## diamond-cubic Ge in Fd-3m, Bi on Ge's site next to C on Ge's site, at the measured lattice, charge 0, spin 1/2, about C3v symmetry, nucleus: Bi with 1 C at 2.56 Å and 3 Ge at 2.71 to 2.72 Å, part of the defect, 2.56 Å from the atom with the most spin
PBEsol on HSE06 geometries results
net spin on the atom (in its Voronoi cell): 0.061 electrons